According to TASK, a substitutional indium defect (In_Al) near the interface of bixbyite In₂O₃(001) capped with amorphous Al₂O₃ (site in the amorphous Al₂O₃ film, 1.7 Å off interface 1, CN = 4 (O)) (remark: one site in one model; shallow levels aren't counted) has an energetically favored defect charge across the full bandgap of bixbyite In₂O₃ of 0.00 e.

At the HSE06 on r2SCAN geometries level, a Zn atom (bonded to 4 O; 2.95 Å from the defect) at interstitial H (charge -1; as a hydroxyl; nearest metals Zn at 2.4 Å, Zn at 2.4 Å, Zn at 2.7 Å, Zn at 2.9 Å and Ga at 3.3 Å) in amorphous Ga-Zn oxide (Ga:Zn = 1:2) (remark: such values missed their lab check; a learned potential made the glass; metals trap two of the electrons, and in HSE06 such forms are almost never as stable as charge +1; includes a lasting rearrangement of the glass) shows a nuclear quadrupole coupling constant C_Q of ⁶⁷Zn of 18.8 MHz.